Computed values

zirconium niobium iron phosphide ZrNbFe₂P₂ in Pmn2₁, no. 31, [001], [010] shear strain component = +3% by hybrid DFT (HSE06) -> strain-induced change in total energy 6.068 meV atom⁻¹, tangential stress 5.000 GPa
W3SSe5 in Cm by r²SCAN+rVV10 -> density ρ 8.727 g/cm³, mean nearest-neighbor separation 2.457 Å, a-axis length 14.07 Å, b 3.333 Å, unit-cell edge length c 8.785 Å, conventional unit-cell parameter β 115.3 degrees
ordered Zn₀.₂₅Cd₀.₃₇₅Hg₀.₃₇₅Se₀.₂₅Te₀.₇₅ in P1, no. 1 by hybrid DFT (HSE06) -> theoretical VBM–CBM gap 0.84 eV
RhAgP₂O₈ in C2/m, no. 12, +1% biaxial strain parallel to (001) by DFT (PBEsol) (remark: doubtful) -> strain-induced change in total energy 1.017 meV atom⁻¹, mean in-plane stress σ_∥ (positive = tensile) 1.755 GPa
cesium lutetium indium iodide Cs₂LuInI₆ in I4/mmm, no. 139 by DFT (r2SCAN) -> theoretical VBM–CBM gap 2.81 eV
calcium chromium niobium oxide Ca₂CrNbO₆ in C2/m, no. 12 by hybrid DFT (HSE06) -> theoretical VBM–CBM gap 3.40 eV
intermetallic CoPt₅Zn₄ in P4/mmm, no. 123 by rVV10 (remark: without LO-TO splitting) -> highest Γ-point phonon frequency 224 cm^-1
UGeSe in I4/mmm, no. 139, ε = +1.5% along [001], all other strain components zero by DFT (LDA) -> net spin moment 0.60 μB per atom
tantalum titanium tungsten carbide Ta₃TiW₂C₃ in P3m1, no. 156 by WC -> electronic density of states near the Fermi level (within about 0.2 eV) 0.480 states/eV per atom
KBa₂O₆I in R3̄, no. 148 by hybrid DFT (HSE06) -> ΔH_f -1.84 eV per atom
Ag2MgCl2Br2 in Cmmm by DFT (LDA) -> ΔH_f -1.10 eV per atom
C₆H₉N₅Pd in P1̄, no. 2, external pressure of 2 GPa by DD-r²SCANH -> theoretical VBM–CBM gap 6.10 eV
PtGe₂ (platinum digermanide) in Pnnm, no. 58 by DFT (PBEsol) -> electronic density of states near the Fermi level (within about 0.2 eV) 0.360 states/eV per atom, G_Hill 57.94 GPa, isotropic Young's modulus in the Voigt–Reuss–Hill (VRH) scheme 151.8 GPa, Poisson's ratio (Voigt–Reuss–Hill average) 0.310, polycrystalline longitudinal elastic wave velocity v_l 4.412 km/s, shear sound speed (polycrystalline) 2.315 km/s
zirconium tin selenide ZrSn₃Se₈, sheet by v2-sregTM -> E_vac − E_CBM 5.82 eV
NbCo4Al3 in I4/mmm by DFT (r2SCAN) -> a-axis length 4.103 Å, unit-cell edge length c 11.61 Å, density ρ 6.964 g/cm³, mean nearest-neighbor separation 2.493 Å, minimum distance from Nb to its nearest neighbors 2.528 Å, longest Nb bond length in the first coordination shell 2.528 Å
ordered Mg₀.₂₅Cd₀.₅Zn₀.₂₅Te in R3m, no. 160, -2.25% biaxial strain parallel to (0001) by DFT (PBEsol) -> hole effective mass m_h* harmonically averaged over directions 0.255 m₀, strain-induced change in total energy 8.078 meV atom⁻¹, mean in-plane stress σ_∥ (positive = tensile) -1.722 GPa
ordered RuAsTe₀.₅Se₀.₅ in P1̄, no. 2, external pressure of 2 GPa by r²SCAN0 -> theoretical minimum vertical band gap 2.657 eV
iron copper silicide FeCuSi in Cmcm, no. 63 by SevenNet-l3i5 (machine-learned potential) -> G_Hill 13.21 GPa, isotropic Young's modulus in the Voigt–Reuss–Hill (VRH) scheme 38.19 GPa, Poisson's ratio (Voigt–Reuss–Hill average) 0.445, polycrystalline longitudinal elastic wave velocity v_l 4.434 km/s, shear sound speed (polycrystalline) 1.392 km/s, θ_D from elastic constants 206.3 K
lithium barium niobium oxide Li₂BaNb₂O₇ in I4/mmm, no. 139 by MACE-MPA-0 (machine-learned potential) -> ΔH_f -2.74 eV per atom
Ba₂Cr₄As₄N in Pmmm, no. 47, ferromagnetic configuration by SCAN+rVV10 -> electronic density of states near the Fermi level (within about 0.4 eV) 0.422 states/eV per atom, spin polarization near the Fermi level 43.44 %, largest on-site spin moment 3.719 Bohr magnetons
intermetallic Nb₆ZnBi₂ in P6̄2m, no. 189 by PET-MAD-S 1.6 (machine-learned potential) (remark: without LO-TO splitting) -> highest Γ-point phonon frequency 291 cm^-1
chromium nickel gallium sulfide Cr₄NiGaS₈ in F4̄3m, no. 216 by DFT (PBEsol) -> a-axis length 9.722 Å, density ρ 4.286 g/cm³, mean nearest-neighbor separation 2.261 Å
Hg2CdO3 in Cmc21 by DFT (PBEsol) -> density ρ 9.079 g/cm³, mean nearest-neighbor separation 2.200 Å, a-axis length 11.14 Å, b 6.486 Å, average distance from the Cd site to its 4 nearest neighbors 2.193 Å
lanthanum lead iodide La₂PbI₂ in R3̄m, no. 166, -1% biaxial strain parallel to (001) by vdW-DF3-opt1 -> strain-induced change in total energy 1.382 meV atom⁻¹, mean in-plane stress σ_∥ (positive = tensile) -0.550 GPa
terbium nickel carbide TbNiC₂ in Amm2, no. 38 by SevenNet-0 (machine-learned potential) -> ΔH_f -0.40 eV per atom
ordered Cd₀.₈Hg₀.₂S in R3̄m, no. 166 by MACE-MPA-0 (machine-learned potential) -> volume 21.1 Å^3/atom
Bi2TeO6 in Cmce, -2% biaxial strain in the (100) plane by DFT (PBEsol) -> volume 13.1 Å^3/atom
W5Al2C3 in R-3m by SG4 -> theoretical VBM–CBM gap 0.00 eV
Y₃Ga₂SiGe in Cm, no. 8 by hybrid DFT (HSE06) -> ΔH_f -0.82 eV per atom
intermetallic Ru₂Ag₂Co in R3m, no. 160, ferromagnetic alignment by DFT (PBEsol) -> a-axis length 2.698 Å, unit-cell edge length c 33.52 Å, density ρ 11.24 g/cm³, mean nearest-neighbor separation 2.614 Å
Mg3HgN2O in P4/mmm by hybrid DFT (HSE06) -> ΔH_f -0.93 eV per atom
sodium aluminum fluoride Na₂AlF₆ in P3̄m1, no. 164, external pressure of 15 GPa by PET-MAD-S 1.6 (machine-learned potential) -> elastic constant C11 169.0 GPa, elastic constant C12 92.88 GPa, elastic constant C13 91.28 GPa, elastic constant C33 150.9 GPa, elastic constant C44 -4.52 GPa